Simulation summary

Crystal  System  Theory  Remark  (−/0) acceptor level below the conduction band [eV]  (2−/−) double acceptor level below the conduction band [eV]  (−/0) acceptor level above the valence band [eV]  (2−/−) double acceptor level above the valence band [eV]
O at an interstitial site in low-density amorphous InGaZnO4, ρ = 5.53 g cm⁻³  site whose q = 0 relaxed structure is a peroxide, cation distances 1.96 Å (Zn) and 2.13 Å (In) for one O, 2.18, 2.24 and 2.33 Å (all In) for the other  hybrid DFT (HSE06)  a learned potential made the glass; not checked against measurements, and a related check on crystals missed; a single hole may be bound too weakly; one site in one model; includes a lasting rearrangement of the glass  -0.03  1.45  2.60  1.12